Q: What does r²SCAN+U give for Sc3MoO6(10-11) surface [#148] (outermost layer a half layer of Mo, subsurface O)?
A: The surface energy σ is 2.0 J/m^2.

Q: What does r²SCAN give for the (10-10) surface of Sc2Pt4GaAl [P-3m1] (ending in half a plane of GaAl over ScPt2)?
A: The surface energy σ is 1.7 J/m^2.

Task: estimate the r²SCAN+rVV10 result for Hg3CdTe4(100) surface [#215] (outermost layer a half layer of Hg, subsurface 2 Te).
Answer: surface energy σ 0.2 J/m^2

Q: What does r²SCAN give for ATO-type AlPO4(11-20) surface (outermost layer O, subsurface AlPO)?
A: The surface energy σ is 0.7 J/m^2.